Simulation summary

Calculations on Sr2Ga2TaNbO10 [No. 2] with r2SCAN meta-GGA yield an onset of strong absorption (10 per μm) of 4.454 eV, a reflectance at 589 nm of 12.47 %, a refractive index at 589 nm of 2.092, an extinction coefficient at 589 nm of 0.000, a refractive index at 193 nm of 1.789 and an extinction coefficient at 193 nm of 1.053.
Calculations on Cs2Tl2Te2S [P-1] with r2SCAN meta-GGA yield a density of states within about 0.4 eV of the Fermi level of 0.305 states/eV per atom.
With MACE-MPA-0 (machine-learned potential), we obtain for an antimony-for-iron substitution in FeAl6 [No. 63] (substitution level 1/4) a substitution energy of 3.90 eV.
With r2SCAN meta-GGA, we obtain for a boron-for-carbon substitution (next to 4 Si) in Ge3Si11C2 [No. 1] (substitution level 1/4) a lattice constant a of 3.628 Å, a lattice constant b of 6.428 Å, a lattice constant c of 12.79 Å, a mean distance from the doped site to its 4 nearest neighbours of 2.085 Å and a change in volume per atom of 0.590 %.
Calculations on Ba8SrPt4 [No. 2] with r2SCAN meta-GGA yield a density of states within about 0.4 eV of the Fermi level of 0.646 states/eV per atom.
With HSE06+D3, we obtain for Cu2SnBr6 [No. 148] a volume of 28.5 Å³ per atom.
Calculations on the YNi2Zn4 (001) surface [No. 136] (d_slab = 6.0 Å) with MACE-MPA-0 (machine-learned potential) yield a surface energy of 1.28 J/m².
With r²SCAN+D3(BJ), we obtain for a sheet of InGaSe2 [P3m1] (1 layer) an energy of formation of -0.59 eV per atom.
Calculations on a tellurium-for-aluminum substitution in Sr2AlNbO6 [No. 225] (substitution level 1/4) with PBEsol+DMFT yield a largest lasting moment of a d shell in the paramagnet of 0.759 μB and a largest instantaneous moment of a d shell of 1.512 μB.
With optPBE-vdW, we obtain for the RuIrO4 (110) surface [No. 109] (d_slab = 6.7 Å) a density of states within about 0.2 eV of the Fermi level of 0.801 states/eV per atom.
Calculations on CsTlTe [No. 156] with DFT (PBEsol) yield an elastic constant C13 of 12.80 GPa, an elastic constant C33 of 16.22 GPa, an elastic constant C44 of 11.26 GPa, a Poisson's ratio (Hill average) of 0.338, a longitudinal speed of sound in a polycrystal of 1.930 km/s and a transverse speed of sound in a polycrystal of 0.956 km/s.
Calculations on neutral hydrogen in an interstitial position in Au8In3 [No. 12] (33-atom host supercell, In-rich regime) with r2SCAN meta-GGA yield a defect formation energy of 0.91 eV.
With r²SCAN+rVV10, we obtain for a lead-for-indium substitution in Sr5InGe2 [No. 69] (substitution level 1/4) a density of states within about 0.4 eV of the Fermi level of 0.674 states/eV per atom.
Calculations on a nickel-for-platinum substitution (next to 10 Pt and 2 Sc) in ScPt7 [No. 225] (substitution level 1/28) with rev-vdW-DF2 yield a density of states within about 0.4 eV of the Fermi level of 0.984 states/eV per atom.
With DD-RSH-CAM, we obtain for a neutral nitrogen monovacancy (site 2 of 3) in BaZrWN4 [No. 11] (28-atom simulation cell) a calculated widest gap near the Fermi level of 1.072 eV, a calculated gap between filled and empty levels of 1.034 eV, a net spin moment of the cell of 1 μB and a largest spin moment on one atom of 0.126 μB.
Calculations on an indium-for-silicon substitution in Mo4C3Si [No. 25] (substitution level 1/4) with MS-PBEl yield a density of states within about 0.4 eV of the Fermi level of 0.394 states/eV per atom.
With DFT (PBEsol), we obtain for the Mg3TiRh4 (10-10) surface [No. 166] (d_slab = 6.3 Å) a density of states within about 0.2 eV of the Fermi level of 0.628 states/eV per atom.
With r²SCAN+rVV10, we obtain for a boron-for-silicon substitution in Na2In2SiS6 [No. 9] (substitution level 1/4) a net spin moment of the cell of 1 μB and a largest spin moment on one atom of 0.267 μB.
With HSE06 hybrid DFT, we obtain for Sn substituting for Ga in MgGaAlO4 [C2/m] (1 in 6) a calculated widest gap near the Fermi level of 3.561 eV, a calculated gap between filled and empty levels of 0.456 eV, a net spin moment of the cell of 1 μB and a largest spin moment on one atom of 0.211 μB.
Calculations on ZnCd5S2SeTe3 [No. 8] with HSE06 hybrid DFT yield a volume of 29.7 Å³ per atom.
Calculations on a lead-for-silicon substitution (site 8 of 8) in Si4CGe3 [No. 25] (12.5% Pb substitution) with DFT-LDA yield a density of states within about 0.4 eV of the Fermi level of 0.142 states/eV per atom.
Calculations on a neutral gallium monovacancy (site 2 of 3) in InGa2P3 [No. 3] (24-atom simulation cell) with HSE06 hybrid DFT yield a calculated widest gap near the Fermi level of 1.469 eV.
Calculations on Pb4O2SBr2 [C2/m] with r²SCAN+rVV10 yield a mean electron mass of 0.27 electron masses.
Calculations on the AgF (10-10) surface [No. 194] (d_slab = 10.6 Å) with r2SCAN meta-GGA yield a mean distance to the nearest neighbour of 2.382 Å, a distance between the film's outermost nuclei of 9.086 Å and a shortest distance between two atoms of 2.327 Å.
Calculations on BaCeI4 [C2/c] with DFT-LDA yield a density of states within about 0.4 eV of the Fermi level of 1.534 states/eV per atom, a spin polarisation near the Fermi level of 82.62 % and a largest spin moment on one atom of 1.185 μB.
With PET-OMat-S (machine-learned potential), we obtain for AuCu5 [No. 65] an energy of formation of -0.02 eV per atom.
Calculations on EuTaO4 [No. 15] with DFT (PBEsol) yield a density of states within about 0.4 eV of the Fermi level of 1.063 states/eV per atom, a spin polarisation near the Fermi level of 99.82 % and a largest spin moment on one atom of 6.026 μB.
Calculations on the (10-10) surface of In5AlAs6 [P31m] (12.7 Å film) with PET-OMat-S (machine-learned potential) yield a surface energy of 0.41 J/m².
Calculations on Hf3ZrSe5Te3 [No. 8] with rev-vdW-DF2 yield an energy of formation of -1.24 eV per atom.
With HSE06 hybrid DFT, we obtain for Si15Cl [No. 166] (near pair) a calculated widest gap near the Fermi level of 0.545 eV and a calculated gap between filled and empty levels of 0.149 eV.
Calculations on the Mg2AuGaSe4 (100) surface [No. 121] (d_slab = 5.9 Å) with DFT-LDA yield an electron affinity of 4.42 eV.
Calculations on Sb substituting for Sn in CuSn2 [Fm-3m] (1 in 16) with HSE06 hybrid DFT (remark: doubtful) yield a density of states within about 0.4 eV of the Fermi level of 0.427 states/eV per atom.